Calculated properties

Formula, Space group, System, Theory, Remark, Result
Fe₀.₇₅Zn₀.₂₅Ta₂O₆, "P4₂/mnm, no. 136", chemically disordered alloy, r2SCAN+U, -, mean nearest-neighbor Fe–O bond distance 2.14 Å; mean nearest-neighbor Zn–O bond distance 2.12 Å
Ba₀.₂₅Ca₀.₇₅Al₄, "I4/mmm, no. 139", chemically disordered alloy, r2SCAN, -, mean nearest-neighbor Ba–Al bond distance 3.51 Å; mean nearest-neighbor Ca–Al bond distance 3.45 Å
La₃Nb₀.₂Sb₀.₈O₇, "Cmcm, no. 63", chemically disordered alloy, r2SCAN, -, mean nearest-neighbor Nb–O bond distance 2.00 Å; mean nearest-neighbor Sb–O bond distance 2.00 Å
BaNb₀.₇₅Sn₀.₂₅O₃, "Pm3̄m, no. 221", chemically disordered alloy, r2SCAN, -, mean nearest-neighbor Nb–O bond distance 2.05 Å; mean nearest-neighbor Sn–O bond distance 2.06 Å
Ba₂V₀.₇₅Fe₀.₂₅O₄, "P2₁/c, no. 14", chemically disordered alloy, r2SCAN+U, -, mean nearest-neighbor V–O bond distance 1.76 Å; mean nearest-neighbor Fe–O bond distance 1.88 Å
Cu₀.₃₇₅Ag₀.₆₂₅GaSe₂, "I4̄2d, no. 122", chemically disordered alloy, r2SCAN, -, mean nearest-neighbor Cu–Se bond distance 2.44 Å; mean nearest-neighbor Ag–Se bond distance 2.63 Å
HgTe₀.₇₄₃S₀.₂₅₇, "F4̄3m, no. 216", chemically disordered alloy, r2SCAN+rVV10, -, mean nearest-neighbor Hg–Te bond distance 2.82 Å; mean nearest-neighbor Hg–S bond distance 2.59 Å
ZrS₁.₈₇₂O₀.₁₂₈, "P3̄m1, no. 164", chemically disordered alloy, r2SCAN+rVV10, -, mean nearest-neighbor Zr–S bond distance 2.57 Å; mean nearest-neighbor Zr–O bond distance 2.12 Å
Sc₀.₁₂₅Y₀.₈₇₅AlO₃, "Pnma, no. 62", chemically disordered alloy, r2SCAN, -, mean nearest-neighbor Sc–O bond distance 2.33 Å; mean nearest-neighbor Y–O bond distance 2.40 Å
Pb₀.₂₅₇Ba₀.₇₄₃Te, "Fm3̄m, no. 225", chemically disordered alloy, r2SCAN+rVV10, -, mean nearest-neighbor Pb–Te bond distance 3.36 Å; mean nearest-neighbor Ba–Te bond distance 3.48 Å
W₀.₈₇₂Te₀.₁₂₈S₂, "R3m, no. 160", chemically disordered alloy, r2SCAN+rVV10, "The semilocal gap was 0.10 eV narrower at other k-points than at the end members' valleys, so the gap is too wide by about that", mean nearest-neighbor W–S bond distance 2.42 Å; mean nearest-neighbor Te–S bond distance 2.67 Å
Pd₀.₂₅Rh₀.₇₅Te, "P6₃/mmc, no. 194", chemically disordered alloy, r2SCAN, -, ⟨d_NN(Pd–Pd)⟩ 2.80 Å; mean nearest-neighbor Pd–Rh bond distance 2.85 Å; mean nearest-neighbor Pd–Te bond distance 2.80 Å; ⟨d_NN(Rh–Rh)⟩ 2.87 Å; mean nearest-neighbor Rh–Te bond distance 2.73 Å
Pt3In0.75Zn0.25, Pm-3m, random alloy, r2SCAN, -, mean nearest-neighbor Pt–In bond distance 2.83 Å; mean nearest-neighbor Pt–Zn bond distance 2.78 Å
Ni₀.₂₅Mn₀.₇₅O, "Fm3̄m, no. 225", chemically disordered alloy, r2SCAN+U, -, mean nearest-neighbor Ni–O bond distance 2.14 Å; mean nearest-neighbor Mn–O bond distance 2.20 Å
CoAl₀.₂₃₃Ga₀.₇₆₇, "Pm3̄m, no. 221", chemically disordered alloy, r2SCAN, -, mean nearest-neighbor Co–Al bond distance 2.47 Å; mean nearest-neighbor Co–Ga bond distance 2.47 Å
Ag₂Zn₀.₅Fe₀.₅SiS₄, "Pc, no. 7", chemically disordered alloy, r2SCAN, -, mean nearest-neighbor Zn–S bond distance 2.34 Å; mean nearest-neighbor Fe–S bond distance 2.33 Å